Computed values

When p-type transport in monoclinic C9H9Br2CuN2 (space group C2/m) is calculated with r2SCAN with spin–orbit coupling (remark: The undoped crystal's own electrons and holes change the coefficient by 10 μV/K or more up to 10¹⁹ per cm³ at 300 K, up to 10²¹ at 600 K and up to 10²¹ at 900 K, and the second set's often at heavier doping and lower temperature too. Those values, of which some even have their sign reversed, hang on the gap, and on giving electrons and holes the same relaxation time. r2SCAN usually makes a gap too narrow. HSE06 gives these bands a gap of 1.20 eV; The holes are so heavy that they may hop rather than move in bands, which the calculation assumes), the thermoelectric power at 600 K and a carrier density of 1e+20 cm⁻³ is -13 μV/K.

When tetragonal Fe4CoB2P (space group I4/mcm) is calculated with r²SCAN, the real dielectric function ε1(633 nm) is 1.0.

When electrons as charge carriers in tetragonal Bi3O2Se3 (space group I4/mmm) is calculated with r2SCAN with spin–orbit coupling (remark: The undoped crystal's own electrons and holes change the coefficient by 10 μV/K or more up to 10¹⁸ per cm³ at 300 K, up to 10¹⁹ at 600 K and up to 10²⁰ at 900 K, and the second set's often at heavier doping and lower temperature too. Those values hang on the gap, and on giving electrons and holes the same relaxation time. r2SCAN usually makes a gap too narrow), the peak thermoelectric power factor per relaxation time at 600 K for a thermopower magnitude of 100 μV/K or more is 15 ×10¹⁰ W/(m K² s) and the peak thermoelectric power factor per relaxation time at 900 K for a thermopower magnitude of 100 μV/K or more is 21 ×10¹⁰ W/(m K² s).

We ran r²SCAN on orthorhombic Ca8In2Bi (space group Immm) and found that its magnitude of CQ(Bi) is 278 MHz and its maximum bismuth nuclear quadrupole resonance (NQR) frequency is 42.7 MHz.

We ran r2SCAN+U on quadruple perovskite SmCu3Fe4O12 (T = 600 K) and found that its wavenumber below which modes carry 50% of the heat in a polycrystal with 100 nm grains is 78 cm^-1 and its wavenumber below which modes carry 90% of the heat in a polycrystal with 100 nm grains is 302 cm^-1.

We ran DD-RSH-CAM on Ni on Cu's site in YCuTe2 (space group P3m1) and found that its (+/0) CTL above the VBM is 0.26 eV and its donor ionization energy (+/0) is 0.94 eV.

When trigonal LaAuZnP2 (space group P3m1) is calculated with r²SCAN, the electric field gradient Vzz at Au is 20.4 ×10²¹ V/m² and the ηQ(Au) is 0.00.

We ran r²SCAN on wolframite-type InVO4 (space group P2/c) and found that its polaronic hole mass is 3.1 m_0.

When F-site O in cubic KY3F10 (Wyckoff position 32f (0.39, 0.39, 0.39), at the chemical potential limit most favorable to the defect) is calculated with r2SCAN with HSE06 band edges, the midgap formation energy is 0.96 eV.

When electrons as charge carriers in hexagonal La3AgGeS7 (space group P63) is calculated with r2SCAN with spin–orbit coupling, the peak relaxation-time-normalized power factor at 600 K is 18 ×10¹⁰ W/(m K² s) and the peak relaxation-time-normalized power factor at 900 K is 23 ×10¹⁰ W/(m K² s).

We ran r2SCAN+U+rVV10 on monoclinic CoMn2O6 (space group C2/m) and found that its ΘCW is 96 K.

We ran r2SCAN with spin–orbit coupling on monoclinic AgCrTiS4 (space group Cm) and found that its orbital moment μL of Cr for b-axis magnetisation is -0.017 Bohr magnetons and its orbital moment of Cr with magnetisation in the [1 0 0.09] direction is -0.019 Bohr magnetons.

When CaFeB4 (space group Cmmm) is calculated with r2SCAN with spin–orbit coupling, the magnetocrystalline anisotropy coefficient is 0.54 MJ/m³ and the magnetocrystalline anisotropy energy is 0.19 meV per magnetic atom.

When monoclinic Cu2ZrSeS2 (space group C2/m) is calculated with r2SCAN with spin–orbit coupling (remark: The undoped crystal's own electrons and holes change the coefficient by 10 μV/K or more up to 10¹⁸ per cm³ at 600 K and up to 10¹⁹ at 900 K, and the second set's often at heavier doping and lower temperature too. Those values hang on the gap, and on giving electrons and holes the same relaxation time. r2SCAN usually makes a gap too narrow. HSE06 gives these bands a gap of 1.23 eV), the intrinsic carrier density at 300 K is 4.5e+13 per cm³.

When monoclinic Cs2NaCu2Cl6 (space group C2/m) is calculated with r²SCAN, the magnon stiffness constant D is 79 meV Å² and the exchange stiffness constant Aex is 0.10 pJ/m.

We ran r2SCAN with spin–orbit coupling on rhombohedral Sc2Co2Ni15 (space group R-3m) and found that its m_orb(Sc) for M ∥ c is -0.007 Bohr magnetons and its orbital moment of Sc for a-axis magnetisation is -0.007 Bohr magnetons.

We ran r²SCAN on orthorhombic YSc2Pt (space group Cmcm) and found that its electric field gradient Vzz at Pt is -2.57 ×10²¹ V/m² and its ηQ(Pt) is 0.53.

We ran HSE on Co in an interstitial position in a-TaO (atomic ratio Ta:O = 28.6:71.4) (site-averaged) (remark: this method missed its lab check; a learned potential made the glass; only 3 of 6 sites gave a value) and found that its vertical trap level above the valence band edge for q = 0 → +1 is 3.63 eV and its Ec − E_vert(0→+1) is 1.23 eV.

We ran r2SCAN+rVV10 on orthorhombic KGdAuSe3 (space group Cmcm) and found that its electric field gradient Vzz at Au is -7.76 ×10²¹ V/m², its ηQ(Au) is 0.25, its magnitude of CQ(Au) is 103 MHz and its maximum gold nuclear quadrupole resonance (NQR) frequency is 51.9 MHz.

We ran r2SCAN with spin–orbit coupling on tetragonal Ba2RhPt4Sb3 (space group P-4m2) and found that its magnetocrystalline anisotropy coefficient is -1.04 MJ/m³ and its magnetocrystalline anisotropy energy is -1.5 meV per magnetic atom.

When the 197Au Mössbauer resonance in tetragonal Ti2PdAu (space group P4/mmm) is calculated with r²SCAN, the Au quadrupole splitting is -1.67 mm/s, the electric field gradient Vzz at Au is -15.8 ×10²¹ V/m² and the ηQ(Au) is 0.00.

When Li (Im-3m) is measured, the bulk modulus is 11.6 GPa (300 K). When body-centered cubic Li is calculated with rVV10, the bulk modulus B0 is 14 GPa.

When tetragonal ZnIrNbO6 (space group P42nm) is calculated with r²SCAN, the electric field gradient Vzz at Ir is 21.2 ×10²¹ V/m² and the ηQ(Ir) is 0.14.

When 3R-CuAlO2 (geometry: r2SCAN) is calculated with r2SCAN with independent particles and G0W0's gap, at 589 nm, the RI is 2.25 and the birefringence δ is 0.375.

When trigonal SrMn2O6 (space group P-31m) is calculated with r2SCAN+U, the position of the lowest plasmon resonance is 5.41 eV.

We ran r²SCAN on orthorhombic Ca2Pt2Si3 (space group Cmcm) and found that its electric field gradient Vzz at Pt is -18.0 ×10²¹ V/m² and its ηQ(Pt) is 0.39.

When R-3m TlBiS2(0001) on R-3c Al2O3(0001) is calculated with r2SCAN+rVV10 with HSE06 band edges (remark: this method missed its lab check), the CBM of the film relative to the substrate is -4.71 eV.

When monoclinic Ni5Ir (space group C2/m) is calculated with r2SCAN with spin–orbit coupling, the orbital moment μL of Ir for b-axis magnetisation is 0.157 Bohr magnetons and the orbital moment of Ir with magnetisation in the [1 0 0.09] direction is 0.167 Bohr magnetons.

We ran r2SCAN with spin–orbit coupling on Sr3AlSb3 (space group Cmce) (remark: The undoped crystal's own electrons and holes change the coefficient by 10 μV/K or more up to 10¹⁹ per cm³ at 900 K, and the second set's often at heavier doping and lower temperature too. Those values hang on the gap, and on giving electrons and holes the same relaxation time. r2SCAN usually makes a gap too narrow. HSE06 gives these bands a gap of 0.83 eV) and found that its intrinsic Seebeck coefficient along the c axis at 300 K is -1 μV/K.

We ran HSE06 with spin–orbit coupling on monoclinic Bi2Se3 (space group P21/m) and found that its intrinsic σ/τ along the most conductive axis at 300 K is 2.3e-05 ×10¹⁸ per Ω m s, its second-largest principal value of intrinsic σ/τ at 300 K is 1.7e-05 ×10¹⁸ per Ω m s and its smallest principal value of intrinsic σ/τ at 300 K is 8.7e-06 ×10¹⁸ per Ω m s.

We ran DD-RSH-CAM on Ni on Cu's site in Cu3PSe2S2 (space group Pmn21) (site 4b at 0.25 0.34 0.46) and found that its (+/0) CTL above the VBM is 1.23 eV and its donor ionization energy (+/0) is 0.53 eV.

When monoclinic CaBiF6 (space group C2/m) is calculated with r2SCAN+rVV10, the cell volume per atom is 16 Å³ per atom.